With r²SCAN+U, we obtain for Ni<sub>6</sub>U<sub>2</sub>O<sub>11</sub> in I4/mmm, no. 139 a formation energy from the elements of -2.07 eV/atom. With r²SCAN+rVV10, we obtain for BaMoO<sub>3</sub>Br<sub>2</sub> in Cm, no. 8 a formation energy from the elements of -2.16 eV/atom. Calculations on VRe2Al in Fm-3m with r²SCAN yield a formation energy from the elements of -0.29 eV/atom. With r²SCAN, we obtain for InAlSnCl<sub>6</sub> in P1, no. 1 a formation energy from the elements of -1.40 eV/atom. Calculations on ScCu<sub>2</sub>Al in Fm-3m, no. 225 with GGA-PBE yield a formation energy from the elements of -0.42 eV/atom. With r²SCAN+rVV10, we obtain for RbNb3O2N4 in Immm a formation energy from the elements of -1.63 eV/atom. Calculations on Li<sub>6</sub>ZrWO<sub>8</sub> in P2, no. 3 with r²SCAN yield a formation energy from the elements of -2.58 eV/atom. Calculations on K<sub>3</sub>Co<sub>2</sub>H<sub>9</sub> in R3m, no. 160 (without spin polarization) with r²SCAN yield a formation energy from the elements of -0.23 eV/atom.